r2SCAN on r2SCAN+rVV10 geometries predicts that a Cl atom (in C10H9ClHf; bonded to Hf, and to 3 Mo of the surface) of reacted HfCp2Cl2 (split into C10H9ClHf (on Mo), H (on Mo) and Cl (on Mo)) on bare Mo(110) (coverage 0.89 per nm²) (remark: other products may be lower) has a ground-state QTAIM charge of Cl of -0.70 e, a q_Bader(Cl) with the core hole (hole charge included) of -0.15 e and a Bader electrons gained by the adsorbate upon core-hole creation (overestimates the charge transfer) of 0.61.
transition-state theory on r2SCAN+rVV10 gives the reaction MoCl5 → MoCl4* + Cl* at a full inhibitor layer of 2,2,6,6-tetramethyl-3,5-heptanedione (enol) (bound by Hthd → C11H19O2* + ½ H2; 1.3 per nm²) on pristine W(110) (at a gas pressure of 10 Pa, in a 1.48 nm² simulation cell) (remark: not checked against measurements; from a constrained structure, not a true saddle; other bonds change too; with estimated vibrations) a base-10 logarithm of the per-site net rate in s⁻¹ at 250 °C, assuming no competing reactions of 4.1, a base-10 logarithm of the per-site net rate in s⁻¹ at 400 °C, assuming no competing reactions of 4.1 and a base-10 logarithm of the per-site net rate in s⁻¹ at 550 °C, assuming no competing reactions of 4.0.